Calculated properties

We ran LDA on CaZnVO4 [Imma] (remark: doubtful: it includes the strain energy of another functional's geometry) and found that its energy of mixing from Ca2VO4 and Zn2VO4 in the Fd-3m structure is 15.87 meV/atom.